DFT-PBEsol predicts that TiCrC2 (R-3m) has an elastic shear modulus of 213 GPa and an elastic modulus (E) of 520 GPa.
r2SCAN+rVV10 predicts that CoSi₃P₃ (P2₁) has a formation energy of -0.33 eV/atom.